First-principles data

Crystal	Symmetry	Method	Remark	Energy of formation [eV per atom]
MgHg2Be3S6	Cm	PBEsol	-	-0.80
ordered WS0.25Te1.75	P3m1	HSE06	doubtful: it includes the strain energy of another functional's geometry	-0.15
BaHfS3	C2/m	PBEsol	-	-1.87
In2Bi	P6_3/mmc	LDA	doubtful: it includes the strain energy of another functional's geometry	0.03
ordered Pb2BeS1.5Se1.5	C2/m	r²SCAN-L	doubtful: it includes the strain energy of another functional's geometry	-0.61
CdZn3Se2Te2	Cm	TM	doubtful: it includes the strain energy of another functional's geometry	-0.44
Mg2WO5	Cmcm	PBEsol	-	-2.50
AgTlGeF6	P312	r2SCAN	-	-2.23
Ag2GeS2Te	Cmc21	optB86b-vdW	doubtful: it includes the strain energy of another functional's geometry	-0.18
ordered HfTe0.5Se0.5	Pc	PBEsol	-	-0.93
LaTa2Ir2	I4/mmm	r2SCAN	-	-0.68
α-Sr2VO4	I4/mmm	TM	-	-2.90
ordered Mg0.4Zn0.6S0.2Se0.8	Cm	r2SCAN	-	-1.12
VZnAl2	I-4m2	LAK	-	-0.21
ordered Ge0.5Sn0.5S0.5Se0.5	R-3m	r2SCAN	-	-0.26
B2 VRu	Pm-3m	MS1	-	-0.32
CaLaCu	Cmcm	r2SCAN	-	-0.09
TiRuAl2	F-43m	PBEsol	-	-0.56
Zn6In2N	Fm-3m	SOGGA	-	0.18
Ti3Mo2Zn	P4/mmm	PET-OMat-S (machine-learned potential)	-	-0.14
ordered Sc0.25Ga0.5Al0.25N	Pmm2	SevenNet-l3i5 (machine-learned potential)	-	-0.98
ordered Mg0.75Hg0.25S	Cmmm	r2SCAN	-	-1.22
Ti2MoGa2	C2/m	r²SCAN+SOC	-	-0.34
In3PAsSb	P3m1	r2SCAN	-	-0.29
KAlSi	P-6m2	r²SCAN+D4	-	-0.07
NaLuPo2	R-3m	PBEsol	-	-0.96
HfS2Br2	P-1	LDA	doubtful: it includes the strain energy of another functional's geometry	-1.43
YAuO2	R-3m	r²SCAN+D3(BJ)-ATM	-	-2.47
ZrTaNbRu3	P4mm	HSE06	doubtful: it includes the strain energy of another functional's geometry	-0.54
Hf2GaGe3	R-3m	MS2	doubtful: it includes the strain energy of another functional's geometry	-0.09
TiAlSb	P4/nmm	PET-OMat-S (machine-learned potential)	-	-0.28
BaGeSi	P-6m2	PET-OMat-S (machine-learned potential)	-	-0.38